Nb2TeO8 [C2/m] by r²SCAN → optical dielectric constant 4.00, ionic dielectric constant 9.28, refractive index 2.00, birefringence δ 0.263, reflectivity below the band gap 0.111, high-frequency polarizability α_∞ 18.6 Å³ per formula unit
orthorhombic Ba₂ZnF₆ [#64] by HSE → optical dielectric constant 2.43, refractive index 1.56, birefringence δ 0.001, reflectivity below the band gap 0.048, high-frequency polarizability α_∞ 10.4 Å³ per formula unit
tetragonal CsPb₂Cl₅ by r²SCAN and r²SCAN+rVV10 → optical dielectric constant 3.78, ionic dielectric constant 20.9, refractive index 1.94, birefringence δ 0.231, reflectivity below the band gap 0.103, high-frequency polarizability α_∞ 27.2 Å³ per formula unit
trigonal SrCaAg₂As₂ [#164] by HSE → optical dielectric constant 12.7, refractive index 3.57, birefringence δ 0.761, reflectivity below the band gap 0.316, high-frequency polarizability α_∞ 26.9 Å³ per formula unit
orthorhombic Ba₂InGaO₅ [#74] by r²SCAN → optical dielectric constant 3.96, ionic dielectric constant 12.6, refractive index 1.99, birefringence δ 0.018, reflectivity below the band gap 0.110, high-frequency polarizability α_∞ 16.8 Å³ per formula unit
monoclinic Ba₃CrTi₂O₉ [#12] by r²SCAN+U and HSE06 (remark: has imaginary modes) → optical dielectric constant 5.85, refractive index 2.42, birefringence δ 0.114, reflectivity below the band gap 0.172, high-frequency polarizability α_∞ 27.8 Å³ per formula unit, wavenumber of the highest-lying longitudinal polar phonon 742 cm^-1
orthorhombic Rb₃ZnBr₅ [#62] by HSE → optical dielectric constant 2.77, refractive index 1.67, birefringence δ 0.011, reflectivity below the band gap 0.062, high-frequency polarizability α_∞ 27.3 Å³ per formula unit [experiment: Rb3ZnBr5 (phase not stated): refractive index 1.656 (at 589 nm)]
KBa2P5O15 [Pc] by r²SCAN → optical dielectric constant 2.50, ionic dielectric constant 4.54, refractive index 1.58, birefringence δ 0.015, reflectivity below the band gap 0.051, high-frequency polarizability α_∞ 27.3 Å³ per formula unit
triclinic PtP₂O₇ [#2] by HSE → optical dielectric constant 3.48, refractive index 1.87, birefringence δ 0.160, reflectivity below the band gap 0.091, high-frequency polarizability α_∞ 13.3 Å³ per formula unit
orthorhombic IrAsS [#29] by r²SCAN → optical dielectric constant 13.7, ionic dielectric constant 3.04, refractive index 3.70, birefringence δ 0.025, reflectivity below the band gap 0.330, high-frequency polarizability α_∞ 9.47 Å³ per formula unit
orthorhombic In₂S₃ [#70] by HSE → optical dielectric constant 6.84, refractive index 2.61, birefringence δ 0.049, reflectivity below the band gap 0.200, high-frequency polarizability α_∞ 18.2 Å³ per formula unit [experiment: In2S3 (β, I41/amd): electronic permittivity 6.5 (300 K, n-type); In2S3 (γ, P-3m1): refractive index 2.84 (300 K, Sb-doped)]
triclinic Li₈TaO₆ [#2] by HSE → optical dielectric constant 3.29, refractive index 1.81, birefringence δ 0.043, reflectivity below the band gap 0.084, high-frequency polarizability α_∞ 13.4 Å³ per formula unit
LiBaAs [P-6m2] by r²SCAN and r²SCAN+rVV10 → optical dielectric constant 8.09, ionic dielectric constant 11.4, refractive index 2.84, birefringence δ 0.403, reflectivity below the band gap 0.230, high-frequency polarizability α_∞ 13.5 Å³ per formula unit
triclinic Mn₂(PO₄)(P₂O₇) [#2] by HSE → optical dielectric constant 3.65, refractive index 1.91, birefringence δ 0.204, reflectivity below the band gap 0.098, high-frequency polarizability α_∞ 21.4 Å³ per formula unit
Ba2ZrSe4 [I4/mmm] by HSE → optical dielectric constant 7.17, refractive index 2.68, birefringence δ 0.176, reflectivity below the band gap 0.208, high-frequency polarizability α_∞ 35.1 Å³ per formula unit
monoclinic MgMn₂Ge₄O₁₂ [#5] by r²SCAN+U and HSE06 → optical dielectric constant 3.54, ionic dielectric constant 6.28, refractive index 1.88, birefringence δ 0.129, reflectivity below the band gap 0.094, high-frequency polarizability α_∞ 24.9 Å³ per formula unit
triclinic MgAl₂Si₆O₁₆ [#1] by r²SCAN → optical dielectric constant 2.28, ionic dielectric constant 2.25, refractive index 1.51, birefringence δ 0.012, reflectivity below the band gap 0.041, high-frequency polarizability α_∞ 24.6 Å³ per formula unit
C6H8MnN8O4 [Pnnm] by HSE → optical dielectric constant 2.44, refractive index 1.56, birefringence δ 0.215, reflectivity below the band gap 0.048, high-frequency polarizability α_∞ 21.9 Å³ per formula unit
γ-Ti₃O₅ [#15] by PBEsol+U → optical dielectric constant 5.88, ionic dielectric constant 32.7, refractive index 2.43, birefringence δ 0.162, reflectivity below the band gap 0.173, high-frequency polarizability α_∞ 13.1 Å³ per formula unit [experiment: Ti3O5 (C2/m): refractive index 2.19 (at 589 nm, least principal value)]
ScAl7N8 [Cm] by HSE → optical dielectric constant 4.39, refractive index 2.10, birefringence δ 0.038, reflectivity below the band gap 0.125, high-frequency polarizability α_∞ 22.0 Å³ per formula unit
Li2PtH6 [Fm-3m] by HSE → optical dielectric constant 3.82, refractive index 1.95, birefringence δ 0.000, reflectivity below the band gap 0.104, high-frequency polarizability α_∞ 8.67 Å³ per formula unit
orthorhombic NaCaVO₄ [#63] by HSE → optical dielectric constant 3.03, refractive index 1.74, birefringence δ 0.020, reflectivity below the band gap 0.073, high-frequency polarizability α_∞ 9.34 Å³ per formula unit
monoclinic Ca₃CuIrO₆ [#15] by r²SCAN and HSE06 → optical dielectric constant 4.48, ionic dielectric constant 9.63, refractive index 2.12, birefringence δ 0.230, reflectivity below the band gap 0.128, high-frequency polarizability α_∞ 17.3 Å³ per formula unit
monoclinic SrTi(PO₄)₂ [#15] by r²SCAN → optical dielectric constant 3.33, ionic dielectric constant 8.57, refractive index 1.82, birefringence δ 0.112, reflectivity below the band gap 0.085, high-frequency polarizability α_∞ 16.3 Å³ per formula unit
rhombohedral ZnNi₂IrO₆ [#146] by r²SCAN+U and HSE06 → optical dielectric constant 10.3, ionic dielectric constant 11.8, refractive index 3.21, birefringence δ 0.270, reflectivity below the band gap 0.275, high-frequency polarizability α_∞ 18.4 Å³ per formula unit
Ca2P2Se6 [P21/c] by HSE → optical dielectric constant 5.86, refractive index 2.42, birefringence δ 0.050, reflectivity below the band gap 0.173, high-frequency polarizability α_∞ 37.4 Å³ per formula unit
tetragonal CsMn₄Cl₉ [#88] by r²SCAN+U+rVV10 and HSE06 → optical dielectric constant 3.07, ionic dielectric constant 4.60, refractive index 1.75, birefringence δ 0.006, reflectivity below the band gap 0.075, high-frequency polarizability α_∞ 33.7 Å³ per formula unit
Sr2BiFeO6 [P21/c] by r²SCAN+U and HSE06 → optical dielectric constant 5.20, ionic dielectric constant 18.0, refractive index 2.28, birefringence δ 0.047, reflectivity below the band gap 0.152, high-frequency polarizability α_∞ 18.5 Å³ per formula unit
trigonal Sm₂O₂S [#164] by HSE → optical dielectric constant 4.64, refractive index 2.15, birefringence δ 0.004, reflectivity below the band gap 0.134, high-frequency polarizability α_∞ 11.6 Å³ per formula unit
perovskite InCrO₃ by HSE → optical dielectric constant 4.93, refractive index 2.22, birefringence δ 0.029, reflectivity below the band gap 0.144, high-frequency polarizability α_∞ 7.12 Å³ per formula unit
orthorhombic Ba₂TmInSe₅ [#36] by HSE → optical dielectric constant 5.90, refractive index 2.43, birefringence δ 0.084, reflectivity below the band gap 0.174, high-frequency polarizability α_∞ 39.1 Å³ per formula unit
Ba3Ga2O6 [I4/mmm] by r²SCAN → optical dielectric constant 4.22, ionic dielectric constant 14.1, refractive index 2.05, birefringence δ 0.110, reflectivity below the band gap 0.119, high-frequency polarizability α_∞ 21.0 Å³ per formula unit